ωB97M(2)//PBE0-D3(BJ) predicts that the gas-phase reaction LaEt3 → LaEt2 + Et (remark: not checked against measurements) has a bond dissociation enthalpy at 298 K of 259.4 kJ/mol.

r²SCAN+rVV10 predicts that the reaction Si-N + NH3 → Si-NH2 + H-N of one molecule with one Si-N bond in amorphous Si3N4 (at one 1.84 Å bond picked as typical, with the attacked Si bonded to 4 N, and the leaving N to 3 Si at angles of 102° and 118° to the bond) (remark: barely checked against measurements; a learned potential made the glass; other bonds change too; probably about 0.2 eV too low, to judge by coupled cluster on molecules; the highest of 2 saddles; a higher saddle may lie on the way) has a transition-state energy (relative to the free gas and the empty glass) of 2.32 eV.

transition-state theory on rev-vdW-DF2//r²SCAN+rVV10 predicts that MoOCl4 adsorbed on a full inhibitor layer of (dimethylamino)trimethylsilane (bound by SiMe3(NMe2) + H* → SiC3H9* + C2H7N; 2.8 per nm²), less one molecule per cell, on amorphous SiO$_2$ film surface with an areal OH density of 4.1/nm² (1.45 nm² cell) (remark: not checked against measurements; one patch of a glass that a learned potential made; the slab has a lower form; with estimated vibrations) has a log10 of the rate constant of molecular desorption in s⁻¹ (250 °C) of 12.8.

ωB97M-V//r²SCAN+rVV10 predicts that the reaction O-H* + O-Si(SiCl3)Cl2* → (O)2Si(SiCl3)Cl* + HCl (later ligand exchange; following O-H* + Si2Cl6 → O-Si(SiCl3)Cl2* + HCl; the grafted Si is bonded to one O of the surface; SiCl3 = trichlorosilyl) on Si(100)-(2×1), with one OH and one H on each dimer, and every OH on the same side of the row (1.18 nm² cell) (remark: not checked against measurements) has a reaction energy (to the separated products, at the best site found) of 0.45 eV.

r²SCAN-D4//ωB97X-D3(BJ) gives gaseous PH(SiH3) (name: hydrido(silyl)phosphorus) (remark: not checked against measurements) a vertical ionization energy of 9.58 eV, an adiabatic ionization energy (the cation is rearranged) of 7.81 eV, a vertical electron affinity of 1.59 eV, an adiabatic electron affinity of 1.77 eV and an anion vertical detachment energy of 1.89 eV.

PBEsol gives substitutional Si on Ti sites at the (113) twin boundary in C54 TiSi$_2$ (1.4 solute atoms per nm², with a the shortest axis and c the longest) (remark: not checked against measurements) a segregation energy from the same sort of site in bulk TiSi2 (negative if bound) (most stable site) of -2.15 eV.

r2SCAN gives a Zn atom (bonded to 4 O at 1.91 to 2.13 Å) in amorphous-phase InGaZnO$_4$ (defect-free, quenched sample 2) (remark: such values missed their lab check; a learned potential made the glass) a quadrupole coupling C_Q of ⁶⁷Zn of 33.0 MHz and a field-gradient asymmetry η of 0.27.

PBE0-D3(BJ)//ωB97X-D3(BJ) predicts that the ionizing electron–HN$_3$ collision producing N$_2$ + NH⁺ + 2e in the gas phase (parent molecule: hydrazoic acid) (remark: a ground state's spin is unsure) has a thermochemical threshold energy at 0 K of 14.70 eV.

r²SCAN+rVV10 predicts that a freestanding (001)-oriented HfO$_2$ thin film 6 cation layers thick, cut from the ferroelectric orthorhombic Pca2_1 phase (polar axis c, with 1 NH3 taken up on each face per 26 Å² cell, faces named by its polarization as cut) (remark: not checked against measurements; the film left that phase as it relaxed, and what it became depends on the search) has an effective coordination number in cation layer 1 (counted from the polarization's positive face) of 6.0, an effective coordination number in cation layer 2 (counted from the polarization's positive face) of 6.7, an effective coordination number in cation layer 3 (counted from the polarization's positive face) of 6.8, an effective coordination number in cation layer 4 (counted from the polarization's positive face) of 6.8, an effective coordination number in cation layer 5 (counted from the polarization's positive face) of 6.7 and an effective coordination number in cation layer 6 (counted from the polarization's positive face) of 6.0.

LAK on r²SCAN geometries predicts that an O atom (bonded to 4 In at 2.15 to 2.39 Å) in amorphous-phase In$_2$O$_3$ (defect-free, quenched sample 4) (remark: such values missed their lab check; a learned potential made the glass) has a quadrupole coupling C_Q of ¹⁷O of 2.94 MHz.

B2GP-PLYP-D3(BJ)//ωB97X-D3(BJ) gives the Fe(CO) + Br⁺ + 2e⁻ channel in the electron ionization of gas-phase FeBr(CO) (remark: not checked against measurements; a ground state's spin is unsure) a thermochemical threshold energy at 0 K of 16.04 eV.

CCSD(T)//ωB97X-D3(BJ) predicts that gaseous CH2ClBr (name: bromochloromethane) (remark: not checked against measurements; not a one-electron transition, so may not be a spectrum's first strong band) has an anion vertical detachment energy (the anion is in loosely held pieces) of 3.62 eV.